Relaxed structures from a DFT study of Al on La's site next to interstitial O in La2O3 (P-3m1)

They can include metastable forms, forms that only their symmetry keeps from distorting, and reference structures, such as a clean host or a free molecule. Many lattices were held, and may come from another functional. Learned potentials proposed many of the starting structures, and made any amorphous part.

A supercell with the defect (1 Al, 47 La and 73 O atoms, charge +1, net moment 1 μB), relaxed in HSE06:
121
Lattice="0 13.6321 0 11.8057 -6.816 0 0 -6.816 -12.254" pbc="T T T"
O 9.832 -3.434 -12.23
O 2.036 -2.989 -12.155
O 0.029 0.016 -12.212
O 7.873 -0.01 -12.216
O 11.561 -0.24 -12.096
La 9.901 -7.97 -10.75
La 3.958 2.359 -10.764
La 5.991 -7.978 -10.711
La 0.013 -4.562 -10.736
La 7.842 -4.59 -10.749
La 11.743 -4.55 -10.732
La 3.912 -4.395 -10.669
La 9.803 -1.17 -10.731
La 1.967 -1.074 -10.728
La 5.893 -1.07 -10.742
La 7.917 2.218 -10.746
La 1.82 5.688 -10.716
O 7.922 -9.129 -10.152
O 5.836 -5.685 -10.092
O 9.812 -5.716 -10.105
O 7.769 -2.335 -10.13
O 5.907 1.187 -10.112
O 1.973 1.27 -10.097
O 3.913 4.652 -10.12
O 1.982 -5.657 -10.044
O 0.004 -2.289 -10.044
O 11.782 -2.326 -10.009
O 3.963 -2.184 -9.999
O 9.85 1.137 -10.047
O 11.8 -11.379 -8.273
O 5.962 -7.959 -8.316
O 9.83 -7.976 -8.333
O 7.849 -4.575 -8.323
O 11.766 -4.574 -8.263
O 9.79 -1.16 -8.273
O 5.939 -1.084 -8.314
O 3.958 2.34 -8.313
O 7.896 2.267 -8.308
O 1.918 5.705 -8.292
O 3.937 -4.487 -8.23
O 1.96 -1.071 -8.219
La 11.799 -9.096 -7.652
La 5.891 -5.678 -7.651
La 7.834 -2.306 -7.653
La 1.979 1.214 -7.698
La 5.917 1.165 -7.66
La 3.919 4.617 -7.69
La 9.802 -5.723 -7.646
La 11.776 -2.277 -7.623
La 3.968 -2.197 -7.62
La 9.842 1.105 -7.633
La 7.898 4.517 -7.641
La 1.967 7.975 -7.632
O 4.05 0.03 -6.164
O 1.967 3.451 -6.181
O 3.962 6.798 -6.157
O 7.934 -6.809 -6.091
O 11.691 -6.847 -6.096
O 1.922 -3.393 -6.11
O 5.949 -3.358 -6.125
O 9.809 -3.447 -6.075
O 11.769 -0.061 -6.076
O 7.848 0.022 -6.058
O 5.936 3.416 -6.12
O 9.824 3.423 -6.088
La 3.966 2.293 -4.751
La 11.783 -4.568 -4.708
La 1.941 -1.166 -4.746
La 9.844 -7.936 -4.6
La 3.943 -4.555 -4.638
La 7.902 -4.537 -4.557
La 5.917 -1.098 -4.615
La 9.853 -1.149 -4.55
La 7.899 2.279 -4.607
La 1.947 5.659 -4.625
La 5.905 5.667 -4.585
La 0.004 9.101 -4.582
O 1.974 1.127 -4.21
O 3.896 -2.273 -4.005
O 3.939 4.5 -3.96
O 1.974 7.947 -3.992
O 5.916 7.955 -3.951
O 9.898 -5.634 -3.87
O 11.801 -2.369 -3.914
O 7.858 -2.257 -3.893
O 9.852 1.125 -3.91
O 5.895 1.203 -3.934
O 7.865 4.55 -3.926
O 0.049 11.381 -3.929
Al 2.018 1.092 -2.373
O 1.998 -0.72 -2.269
O 3.572 2.05 -2.3
O 5.852 -1.093 -2.163
O 1.954 5.695 -2.239
O 9.831 5.678 -2.182
O 3.924 9.095 -2.218
O 7.909 -4.55 -2.099
O 9.877 -1.17 -2.095
O 0.473 1.989 -2.12
O 7.864 2.274 -2.15
O 5.876 5.666 -2.14
O 0.02 9.117 -2.148
La 3.878 -2.287 -1.621
La 5.899 1.202 -1.581
La 9.965 -5.704 -1.486
La 7.841 -2.254 -1.514
La 9.868 1.139 -1.506
La 0.1 4.431 -1.501
La 3.858 4.467 -1.528
La 7.879 4.565 -1.524
La 1.973 7.931 -1.544
La 5.899 7.948 -1.525
La 0.051 11.457 -1.519
O 3.018 0.89 -0.275
O 10.062 -3.542 -0.053
O 3.906 -0.095 -0.054
O 5.689 3.291 -0.117
O 1.984 10.451 -0.12
O 5.83 -3.345 -0.034
O 7.781 0.009 -0.009
O 3.91 6.881 -0.011
